Q: What does PBEsol ΔSCF on r2SCAN+rVV10 geometries give for a surface Ge atom (bonded to 3 Ge, and to Al of the adsorbate; 0.2 Å below the adsorbate-free surface's top heavy atom) beside intact adsorbed AlMe2(OiPr) on Ge(100)-p(2×2) (clean, buckled dimers) (coverage 0.78 per nm²) (remark: its lab check passed, but had no case like this; a 3p hole stands in for the 3d one)?
A: The Ge 3d5/2 BE (vs. E_vac of the adsorbate-free surface, one-point calibration to experiment) is 33.44 eV and the EB(Ge 3d5/2) − EB(substrate Ge 3d5/2) is -0.39 eV.

Task: estimate the DD-r2SCAN result for the C(Si)-Bi(Si) associate in Si (net spin 1 μB at charge 0 and 0 μB at charge -1).
Answer: acceptor ionization energy (0/1−) 0.99 eV and (0/1−) acceptor level below the conduction band 0.16 eV

Q: What does rev-vdW-DF2 give for gaseous V(NMe2)4 (from the crystal with space group P-1, 4 formula units per primitive cell)?
A: The net dipole moment is 0.00 D.

Q: What does transition-state theory on r2SCAN+rVV10 give for the ligand transfer F* + HCOOH → HCOO* + HF, which hands HCOO to a top Zr atom (originally bonded to 5 F and 3 O) on fluorinated (-111)-oriented slab of monoclinic ZrO2 with 18.0 × 10¹⁴ fluorine atoms per cm² (1.33 nm² cell) (remark: this method missed its lab check on barriers; the products lie above the transition state; the starting site has a lower form; the surface is metastable, as it has a lower form)?
A: The log10(rate/s⁻¹) per free site, from the gas at 1 Torr and 250 °C is 4.1, the log10(rate/s⁻¹) per free site, from the gas at 1 Torr and 350 °C is 3.4, the log10 of the rate coefficient in s⁻¹ for crossing the activation barrier from the adsorbed state, 150 °C is 3.5, the log10 of the rate coefficient in s⁻¹ for crossing the activation barrier from the adsorbed state, 250 °C is 5.1 and the log10 of the rate coefficient in s⁻¹ for crossing the activation barrier from the adsorbed state, 350 °C is 6.2.

Q: What does rev-vdW-DF2 give for N2 adsorbed on Ir(111) with an O precoverage of 9.7 nm⁻² (1.03 nm² cell) (remark: this method missed its lab check on clean surfaces; the search may have missed a lower arrangement of the layer; it binds differently on the clean surface)?
A: The E_ads − E_ads(clean surface), positive if weaker is 0.49 eV.

Q: What does HSE give for the W(Hf)-N(O) associate in HfZrO4 (No. 7) (polar orthorhombic phase, Hf and Zr in alternate (001) planes, charge 0, spin 1/2, on the O site with 2 Hf and 1 Zr at a mean 2.11 Å, about C1 symmetry, nucleus: O with 1 W at 2.09 Å, 2 Zr at 2.14 to 2.28 Å and 1 Hf at 2.38 Å, 2.09 Å from the atom with the most spin)?
A: The oxygen-17 hyperfine interaction tensor eigenvalue closest to zero is 2.15 MHz, the intermediate-magnitude principal value of the ¹⁷O hyperfine tensor is 3.71 MHz, the oxygen-17 hyperfine interaction tensor eigenvalue farthest from zero is -9.63 MHz and the core-polarization contribution to the ¹⁷O isotropic hyperfine coupling constant is 1.58 MHz.

Q: What does harmonic transition-state theory on RPBE//rev-vdW-DF2 give for the reaction Rh(EtCp)(chd)* → Rh(cyclo[C(CHCH3)CHCHCHCH])(chd)* + H* on Rh(211) precovered with 7.9 NH per nm² (1.78 nm² cell, chd: 1,3-cyclohexadiene) (remark: may be too fast, as any rise to the separated fragments isn't counted)?
A: The log10 of the reactive sticking probability at 300 °C, assuming no blocking by the layer is -21.1.

Q: What does HSE06-D3//r2SCAN+rVV10 give for SiMe4 adsorbed on fluorinated anatase TiO2(101), with 5.2 terminal F and 5.2 bridging F per nm² (coverage 0.86 per nm², intact) (remark: not checked against measurements)?
A: The E_ads (negative for stable adsorption) is -0.45 eV.